Simulation summary

Crystal, Space group, Case, Method, Result
Ta2VC3, I4/mmm, "+1.5% biaxial strain in the (001) plane, other dimensions held", DFT (PBE), electronic density of states near the Fermi level (within about 0.2 eV) 0.429 states/eV per atom; energy relative to the unstrained structure 11.96 meV atom⁻¹; average in-plane stress (tensile positive) 11.43 GPa
orthorhombic LiAgCu, Imma, -, SevenNet-0 (machine-learned potential), lowest optical phonon frequency at Γ (imaginary shown as negative) -26.22 1/cm
monoclinic WZr3SeTe7, Pm, -, DFT (LDA), electronic density of states near the Fermi level (within about 0.4 eV) 0.574 states/eV per atom
rhombohedral Pb2HfTiO6, R3m, -, DFT (PBE), ρ 8.973 g/cm^3; mean distance to the closest neighbouring atom 2.073 Å; a 5.750 Å; c 14.28 Å; closest interatomic contact involving lead 2.487 Å